{"formula": "isolated neutral Ar–Cu atom pair", "case": "lowest-energy state found, with respect to the isolated atoms", "xc": "scalar-relativistic ωB97M-V", "remark": "not checked against measurements", "interatomic potential at 1.1 Å [eV]": 45.75, "interatomic potential at 1.2 Å [eV]": 29.73, "interatomic potential at 1.3 Å [eV]": 19.16, "interatomic potential at 1.4 Å [eV]": 12.25, "interatomic potential at 1.5 Å [eV]": 7.800, "interatomic potential at 1.6 Å [eV]": 4.963}
{"formula": "amorphous SiO2 with 4.1 OH per 100 Å² of surface", "case": "reaction C4H11O3Si* + H* → Si(nBu)(OH)3 at a full inhibitor layer of butyltrihydroxysilane (bound by Si(nBu)(OH)3 + H* → SiC4H11O2* + H2O; 2.8 per nm²), surface cell area 1.45 nm²", "xc": "r2SCAN+rVV10", "remark": "one patch of a glass that a learned potential made; the saddle covers only part of the step; the slab has a lower form", "atoms-in-molecules (AIM) charge of the reacting Si atom at the transition state [e]": 3.34, "atoms-in-molecules (AIM) charge of the reacting H atom at the transition state [e]": 0.61}
{"formula": "a-In–Ga–Zn–O with cation ratio In:Ga:Zn = 3:1:2", "case": "H atom (neighbours In at 1.78 Å (which has 5 O), In at 1.96 Å (5 O); nearest O at 2.35 and 2.43 Å) at interstitial H (charge -1; as H on metal; nearest metals In at 1.8 Å, In at 2.0 Å, In at 2.8 Å, In at 3.0 Å and In at 3.4 Å)", "xc": "r2SCAN", "remark": "such values missed their lab check, which had only other elements; a learned potential made the glass; usually not the lowest form at this charge; includes a lasting rearrangement of the glass", "quadrupolar coupling C_Q(²H) [MHz]": 0.072, "η (EFG)": 0.17}
{"formula": "amorphous hydrogenated silicon with 10 at.% hydrogen content (simulated as H12Si108)", "case": "one CO2 molecule, at rest in the lowest-energy site of one cell, centered 2.8 Å from the nearest atom of the pristine glass, shortest contact O–Si 2.87 Å", "xc": "r2SCAN+rVV10", "remark": "a learned potential made the glass; for the intact gas, which may also react with the glass", "7th highest harmonic normal-mode frequency of the gas species with the glass network fixed [cm-1]": 140, "8th highest harmonic normal-mode frequency of the gas species with the glass network fixed [cm-1]": 120, "9th highest harmonic normal-mode frequency of the gas species with the glass network fixed [cm-1]": 100}
{"formula": "reaction Ir(C2H4)2(acac)(g) + 1/6 Zn(C2H5)2(g) → Ir(s) + 1/6 Zn(g) + 2 C2H4(g) + 11/6 C2H2(g) + 2 CO(g) + 5/2 H2(g)", "case": "acac: acetylacetonate", "xc": "r2SCAN+rVV10//rev-vdW-DF2", "remark": "this method missed its lab check, putting depositions too far uphill", "reaction energy without zero-point or thermal corrections [eV]": 8.32, "free energy change of the reaction at 200 °C, 1 bar of each gas [eV]": 2.24, "free energy change of the reaction at 300 °C, 1 bar of each gas [eV]": 1.17, "free energy change of the reaction at 400 °C, 1 bar of each gas [eV]": 0.10}
{"formula": "gas-phase reaction Co(CO)2(NO)(thf) → Co(CO)2(NO) + THF", "case": "thf: tetrahydrofuran", "xc": "ωB97M-V//PBE0-D3(BJ)", "remark": "this method missed its lab check; spin-contaminated", "bond-breaking enthalpy at 298 K [kJ mol⁻¹]": 70.8, "Gibbs free energy change of the reaction at 298 K and 1 bar [kJ mol⁻¹]": 23, "Gibbs free energy change of the reaction at 500 K and 1 bar [kJ mol⁻¹]": -13, "Gibbs free energy change of the reaction at 700 K and 1 bar [kJ mol⁻¹]": -48}
{"formula": "substitutional N at the O site in a-InGaZnO with In:Ga:Zn = 1:1:4", "case": "at an O site with original bond lengths of 1.87, 1.92 and 1.93 Å (Zn–O) and 2.24 Å (In–O)", "xc": "DD-PBE0", "remark": "a learned potential made the glass; not checked against measurements, and a related check on crystals missed; one site in one model", "(+/-) defect level below the bottom of the conduction band [eV]": 1.02, "(+/-) defect level above the top of the valence band [eV]": 2.23}
{"formula": "single Pt dopant replacing a host atom 1.2 Å under the Cu(110) surface", "xc": "BEEF-vdW on rescaled rev-vdW-DF2 geometries", "remark": "the same calculation in rev-vdW-DF2 missed its lab check on pure metals", "formation energy of substitutional Pt on the Cu site (referenced to the elemental solids) [eV]": -0.61, "energy of the impurity at this site relative to the same kind of site 3.7 Å deep (negative means more stable here) [eV]": -0.01}